Calculated properties

Ba2SrCa (P4mm) by DFT-PBEsol -> bulk modulus B 11 GPa
Ba8GaFe3Se4 (Cm) by DFT-HSE06 -> computed band gap 0.00 eV
SrNi2Sb2 (P4/nmm), neutral vacancy on the strontium sublattice, pure-element reservoirs, 30-atom supercell by DFT-r2SCAN -> E_form 3.52 eV
Cd5S3Te2 (Cm), arsenic substitutional on sulfur (site 2 of 3), 1 out of 9 by HISS (remark: doubtful) -> computed widest band gap in the vicinity of the Fermi level 1.360 eV, largest on-site spin moment 0.090 μB; vs measured: CdS0.6Te0.4 (alloy): optical gap = 1.54 eV (film, direct allowed transition, Tauc plot)
CoPtNi3 (I4mm) by MACE-MPA-0 (machine-learned potential) -> formation energy -0.01 eV/atom
PtCu2, (001) film, thickness of about 11 Å, with substitution of the outermost Cu by Fe by r2SCAN+SOC -> density of states within about 0.2 eV of the Fermi energy 0.553 states/eV per atom, largest on-site spin moment 3.442 μB, largest orbital moment magnitude on any atom 0.077 μB
Y2OS2 (P21/c), (001) surface, 13.4 Å film by r2SCAN+rVV10 -> VBM depth below vacuum 6.29 eV
La4Sn3 (I-43d) by PET-OMAD-S (machine-learned potential) -> formation energy -0.76 eV/atom